Simulation summary

2H-NbSe2 in P63/mmc, +3% shear strain between [1-100] and [0001] by r²SCAN+D3(BJ) => lowest ω_opt(Γ) (< 0 if imaginary) 17.59 1/cm